monoclinic HfZrO4 (hafnium zirconate) (No. 7), O-O pair (O_{i}–O_{i}), polar orthorhombic phase, Hf and Zr in alternate (001) planes, charge -1, spin 1/2, about C1 symmetry, nucleus: O with 1 O at 1.43 Å, 1 Hf at 2.09 Å and 2 Zr at 2.14 to 2.82 Å, part of the defect, 2.75 Å from the atom with the most spin by HSE06 (remark: this charge is never the stable one) => smallest-magnitude principal value of the ¹⁷O hyperfine tensor 0.28 MHz, ¹⁷O principal hyperfine coupling constant (middle by magnitude) 0.93 MHz, largest-magnitude principal value of the ¹⁷O hyperfine tensor 1.16 MHz, core-polarization contribution to the ¹⁷O isotropic hyperfine coupling constant -0.08 MHz
HfO2 (Pca21), N on O's site next to a vacancy of O, charge 0, spin 1/2, on the O site with 3 Hf at a mean 2.10 Å and the O site with 4 Hf at a mean 2.18 Å, about C1 symmetry, nucleus: O with 3 Hf at 2.06 to 2.15 Å, 2.1 Å from the atom with the most spin by HSE06 (remark: the electron may be partly the host's own) => smallest-magnitude principal value of the ¹⁷O hyperfine tensor -8.08 MHz, ¹⁷O principal hyperfine coupling constant (middle by magnitude) -8.38 MHz, largest-magnitude principal value of the ¹⁷O hyperfine tensor -17.7 MHz, core-polarization contribution to the ¹⁷O isotropic hyperfine coupling constant 2.24 MHz
ZnO (zinc monoxide), substitutional Se on the O site (SeO), charge +1, spin 1/2, about C1 symmetry, nucleus: O with 4 Zn at 1.95 to 1.99 Å, 3.27 Å from the atom with the most spin by HSE06 => smallest-magnitude principal value of the ¹⁷O hyperfine tensor -2.08 MHz, ¹⁷O principal hyperfine coupling constant (middle by magnitude) -2.21 MHz, largest-magnitude principal value of the ¹⁷O hyperfine tensor -35.4 MHz, core-polarization contribution to the ¹⁷O isotropic hyperfine coupling constant 9.63 MHz
monoclinic zirconium(IV) oxide, substitutional Ti on the Zr site (TiZr), charge -2, spin 1, about C1 symmetry, nucleus: O with 2 Zr at 1.98 to 2.06 Å and 1 Ti at 2.15 Å, 2.15 Å from the atom with the most spin by HSE06 => smallest-magnitude principal value of the ¹⁷O hyperfine tensor 2.87 MHz, ¹⁷O principal hyperfine coupling constant (middle by magnitude) 3.32 MHz, largest-magnitude principal value of the ¹⁷O hyperfine tensor 4.03 MHz, core-polarization contribution to the ¹⁷O isotropic hyperfine coupling constant -0.17 MHz
α-aluminum(III) oxide, substitutional Fe on the Al site (FeAl), charge -1, spin 2, about C1 symmetry, nucleus: O with 3 Al at 1.82 to 1.94 Å and 1 Fe at 1.95 Å, 1.95 Å from the atom with the most spin by HSE06 => smallest-magnitude principal value of the ¹⁷O hyperfine tensor -7.39 MHz, ¹⁷O principal hyperfine coupling constant (middle by magnitude) -7.84 MHz, largest-magnitude principal value of the ¹⁷O hyperfine tensor -12.7 MHz, core-polarization contribution to the ¹⁷O isotropic hyperfine coupling constant 1.91 MHz
alpha-quartz SiO2 (P3221), C on Si's site next to a vacancy of Si, charge -3, spin 1/2, about C1 symmetry, nucleus: O with 2 Si at 1.59 to 1.64 Å, 4.84 Å from the atom with the most spin by HSE06 (remark: HSE06, which gave the structure, may spread the hole too far) => smallest-magnitude principal value of the ¹⁷O hyperfine tensor -11.8 MHz, ¹⁷O principal hyperfine coupling constant (middle by magnitude) -11.9 MHz, largest-magnitude principal value of the ¹⁷O hyperfine tensor -19.4 MHz, core-polarization contribution to the ¹⁷O isotropic hyperfine coupling constant 1.68 MHz
monoclinic InGaZnO4 (indium gallium zinc oxide) (No. 10), N-Al pair (NO–AlZn), Ga and Zn ordered in rows, charge +1, spin 1/2, on the O site with 2 Ga and 2 Zn at a mean 2.03 Å, about Cs symmetry, nucleus: O with 2 Ga at 1.89 to 2.17 Å and 2 Zn at 1.96 to 1.99 Å, 2.81 Å from the atom with the most spin, mean of 2 alike by HSE06 => smallest-magnitude principal value of the ¹⁷O hyperfine tensor -5.66 MHz, ¹⁷O principal hyperfine coupling constant (middle by magnitude) -5.87 MHz, largest-magnitude principal value of the ¹⁷O hyperfine tensor -21.4 MHz, core-polarization contribution to the ¹⁷O isotropic hyperfine coupling constant 3.96 MHz
bixbyite diindium trioxide (No. 206), H-vacancy pair (H_{i}–V_{In}), charge -1, spin 1/2, on the In site with 6 O at a mean 2.19 Å, about C1 symmetry, nucleus: O with 4 In at 2.17 to 2.26 Å, 2.67 Å from the atom with the most spin by HSE06 (remark: this charge is never the stable one) => smallest-magnitude principal value of the ¹⁷O hyperfine tensor -0.08 MHz, ¹⁷O principal hyperfine coupling constant (middle by magnitude) -0.50 MHz, largest-magnitude principal value of the ¹⁷O hyperfine tensor -33.7 MHz, core-polarization contribution to the ¹⁷O isotropic hyperfine coupling constant 9.36 MHz
Si2N2O (Cmc21), vacancy of N next to a vacancy of Si, charge 0, spin 1/2, about C1 symmetry, nucleus: O with 2 Si at 1.62 to 1.63 Å, 2.67 Å from the atom with the most spin by HSE06 => smallest-magnitude principal value of the ¹⁷O hyperfine tensor 0.55 MHz, ¹⁷O principal hyperfine coupling constant (middle by magnitude) 0.59 MHz, largest-magnitude principal value of the ¹⁷O hyperfine tensor -18.6 MHz, core-polarization contribution to the ¹⁷O isotropic hyperfine coupling constant 5.01 MHz
alpha-quartz GeO2 (P3121), vacancy of O next to a vacancy of O, charge +1, spin 1/2, about C1 symmetry, nucleus: O with 2 Ge at 1.73 to 1.77 Å, 3.55 Å from the atom with the most spin by HSE06 (remark: this charge is never the stable one) => smallest-magnitude principal value of the ¹⁷O hyperfine tensor -15.3 MHz, ¹⁷O principal hyperfine coupling constant (middle by magnitude) -15.5 MHz, largest-magnitude principal value of the ¹⁷O hyperfine tensor -26.6 MHz, core-polarization contribution to the ¹⁷O isotropic hyperfine coupling constant 2.49 MHz
C-type yttrium sesquioxide, O interstitial (O_{i}), charge +1, spin 1/2, about C1 symmetry, nucleus: O with 4 Y at 2.22 to 2.33 Å, 2.94 Å from the atom with the most spin by HSE06 => smallest-magnitude principal value of the ¹⁷O hyperfine tensor -0.01 MHz, ¹⁷O principal hyperfine coupling constant (middle by magnitude) -0.07 MHz, largest-magnitude principal value of the ¹⁷O hyperfine tensor -10.4 MHz, core-polarization contribution to the ¹⁷O isotropic hyperfine coupling constant 2.76 MHz